Computed values

At the r2SCAN level, a (100)-oriented ordered In₀.₈Ga₀.₂As surface (I4̄) (thickness t = 19.0 Å) shows a mean NN distance of 2.581 Å, a slab thickness between the outermost nuclei of 17.68 Å and a shortest interatomic distance of 2.460 Å.

According to optB88-vdW, Cu2Ag2TiTe4 (C2) has a formation enthalpy of -0.3 eV atom⁻¹.

At the r²SCAN+SOC level, the neutral V_In defect in ordered Nb₂In₀.₅Ga₀.₅C (P6̄m2) (32-atom supercell, referenced to the pure elements) shows a formation energy of 2.3 eV.

According to r²SCAN+D3(BJ), In2TeS4 (C2/m) has a direction-averaged hole mass mh (harmonic mean) of 0.721 m_e.

At the HISS+SOC level, a free-standing 2D crystal of HfZr₂S₃Se₃ (R3) (number of layers: 3) shows a calculated direct band gap of 2.338 eV.

At the HSE06 level, In substituting for Al (7-fold site) in Sr3Au2Al7 (C2/m) (1 in 21) shows a D(E) averaged from about 0.4 eV below to about 0.4 eV above EF of 0.351 states/eV per atom.

According to LDA, the La_Y defect in Y₃InO (P6₃/mmc) (5.56% La-doped) has a D(E) averaged from about 0.4 eV below to about 0.4 eV above EF of 0.830 states/eV per atom.

At the PET-OMat-S (machine-learned potential) level, Pt₂AuAg₃ (P3̄m1) shows a bulk modulus K of 142 GPa.